Calculated properties

| Crystal | Space group | System | Method | Result | observed |
|---|---|---|---|---|---|
| Sc$_3$UN$_4$ | I4/mmm, tetragonal | - | r²SCAN | density 7.26 g/cm³; energy above competing phases 47 meV/atom; cohesive energy 6.55 eV/atom; states at Fermi level 0.45 per eV per atom | - |
| Ca3V4O13 | C2/c | - | HSE | computed least direct gap 4.55 eV | - |
| BaPb$_3$Bi | R3m, rhombohedral | - | r²SCAN | computed band gap 0.00 eV | - |
| CsYHgTe3 | Cmcm | - | r²SCAN+rVV10 | bulk modulus 22 GPa | - |
| chalcopyrite CuGaTe2 | I-42d | (110) surface, against: TiO2 | HSE06, as a correction to r²SCAN+rVV10 | ionisation energy by HSE06 5.14 eV; electron affinity by HSE06 3.75 eV | - |
| Ca$_3$Ga$_{11}$(100) surface | Immm, orthorhombic | - | r²SCAN | work function 3.90 eV | - |
| AgHg2AlS4 | I-42m | neutral S vacancy, S-rich | r²SCAN | formation energy 1.90 eV | - |
| RhIr$_4$(231) surface | I4/m, tetragonal | - | r²SCAN | surface energy 2.79 J/m2 | - |
| Pt$_4$Cu$_7$ | P$\bar{1}$, triclinic | - | r²SCAN | formation energy -0.13 eV/atom | - |
| CsGaTe$_2$ | I$\bar{4}$2d, tetragonal | - | r²SCAN+rVV10 | bulk modulus 22 GPa | - |
| Dy2Ru2Be | Immm | - | r²SCAN | shear modulus 38 GPa; Young's modulus 102 GPa | - |
| CaNbO4 | P-1 | - | r²SCAN | bulk modulus 98 GPa | - |
| Zr$_2$TaCo$_2$ | I4/mmm, tetragonal | - | revTPSS | density 9.71 g/cm³; states at Fermi level 0.69 per eV per atom | - |
| rhombohedral Al4C3 | R-3m | - | DD-RSH-CAM | computed excess of the least direct gap over the band gap by DD-RSH-CAM 0.74 eV | - |
| AgCuZnGeTe4 | I-4 | - | HSE | computed least direct gap 0.42 eV; density 5.84 g/cm³; energy above competing phases 20 meV/atom | - |
| TlNbO$_4$ | P2/c, monoclinic | - | r²SCAN | shear modulus 49 GPa; Young's modulus 132 GPa | - |
| CuAlTeS(010) surface | Cc, monoclinic | - | r²SCAN | surface energy 0.41 J/m2 | - |
| ScGeTe$_3$ | R$\bar{3}$, rhombohedral | elements: metals | r²SCAN+rVV10 | energy of the cheapest swap of two unlike atoms 1.69 eV | - |
| LuY$_7$Cr$_8$Te$_8$O$_{48}$ | P$\bar{1}$, triclinic | - | r²SCAN+U | volume 12.2 Å³/atom | - |
| As$_5$Se$_8$ | F$\bar{4}$3m, cubic | - | r²SCAN+rVV10 | shear modulus 7 GPa; Young's modulus 20 GPa | - |
| HfSnO$_4$ | P2/c, monoclinic | element: O, face: (1 1 -1) | r²SCAN | energy of a vacancy of O in a face 2.83 eV | - |
| Ca$_2$Ga$_2$O$_2$Se$_3$ | P$\bar{3}$m1, trigonal | - | PBE0 | formation energy -1.81 eV/atom | - |
| Cd5OS4 | I-4m2 | - | DD-RSH-CAM | computed band gap by DD-RSH-CAM 2.35 eV | - |
| ferroelectric orthorhombic ZrO$_2$(110) surface | - | - | r²SCAN+rVV10 | surface energy 1.88 J/m2 | ZrO2 (amorphous): mean surface energy = 0.5 J/m² (surface in air, drop solution calorimetry) |